Within r²SCAN+U, RaCuTe₂O₇ [Ama2, #40] is found to have an energy above hull of 0.0 meV/atom, a density of 6.82 g/cm³ and a formation energy with spin-orbit coupling of -1.592 eV/atom.